{"compound": "aqueous [Cu(NH2OH)2(H2O)4]²⁺", "system": "octahedral, doublet, ligand bound by 1 O on N and 1 amine N, protonated at O on N and amine N; ligand, in any protonation state: hydroxylamine", "method": "B3LYP-D4/C-PCM with no outer waters", "bond length from Cu to the ligand's O on N [Å]": 1.987, "bond length from Cu to the ligand's amine N [Å]": 2.035, "shortest bond length from Cu to water [Å]": 2.049, "longest bond length from Cu to water [Å]": 2.459}